Q: What does rev-vdW-DF2 give for an antiparallel bilayer of boron phosphide on MoS2 sliding from AbA Ba to AbA Cb stacking (sites lettered from the bottom, anions in capitals, strained to a common lattice) (remark: not checked against measurements; sensitive to the choice of valence shells)?
A: The interlayer binding energy (in AbA Cb stacking) is 22.98 meV/Å², the sliding barrier (out of AbA Cb stacking) is 28.87 meV per unit cell, the sliding barrier per area (out of AbA Cb stacking) is 3.281 meV/Å², the sliding barrier (out of AbA Ba stacking) is 0.32 meV per unit cell and the peak interlayer shear stress (out of AbA Cb stacking) is 607 MPa.

Q: What does optB86b-vdW give for a SnS₂/CuInP₂Se₆ heterostructure (monolayer on polar monolayer) (√3×√3 on 1×1 cells, rotated by 30°, the polar layer strained to fit, the polar layer's dipole towards SnS2, which lies on its side with the Cu) (remark: not checked against measurements)?
A: The binding energy between the layers is 21.56 meV/Å², the interlayer distance between facing atomic planes is 3.060 Å and the electrostatic potential difference (top vacuum minus bottom vacuum) is 0.049 V.